compound & symmetry & case & method & remark & result \\
\hline
Ruddlesden–Popper O7Sr3Ti2 & I4/mmm, tetragonal & +1.6% biaxial (001) strain at constant perpendicular cell length & MACE-MPA-0 (machine-learned potential) & - & energy relative to the unstrained cell 6.651 meV/atom; mean in-plane stress, positive in tension 4.796 GPa \\
BaCu2O2 & I4_1/amd, tetragonal & +1.5% [100]/[001] shear strain & rigid-ion Morse (force field) & doubtful: it relaxed to a cell whose proportions differ from the given one's by over 8% & energy relative to the unstrained cell 0.170 meV/atom; shear stress 0.224 GPa \\
HfS2Te2Zr & P-3m1, trigonal & (0001) in-plane biaxial strain of +1.5% & r2SCAN+rVV10 & doubtful & energy relative to the unstrained cell 4.532 meV/atom \\
Si5C & P-6m2 & -3% uniaxial strain along [1-100], other dimensions held & MEAM (force field) & - & energy relative to the unstrained cell 11.90 meV/atom; uniaxial stress, positive in tension -7.654 GPa \\
B3P2Sb & P3m1, trigonal & (0001) in-plane biaxial strain of +0.5% & DFT (r2SCAN) & - & energy relative to the unstrained cell 0.717 meV/atom; mean in-plane stress, positive in tension 1.779 GPa \\
O3Te & R-3c, rhombohedral & +1.6% strain along the [0001] axis, no transverse cell relaxation & DFT-PBEsol & - & energy relative to the unstrained cell 2.111 meV/atom; uniaxial stress, positive in tension 3.916 GPa \\
CdMgSTe & Pm, monoclinic & +3.6% [001]/[010] shear strain & PET-MAD-S 1.6 (machine-learned potential) & - & energy relative to the unstrained cell 1.168 meV/atom; shear stress 0.376 GPa \\
alpha-PbO & P4/nmm & +3% uniaxial strain along [001] & DFT (LDA) & - & energy relative to the unstrained cell 0.915 meV/atom; uniaxial stress, positive in tension 0.490 GPa \\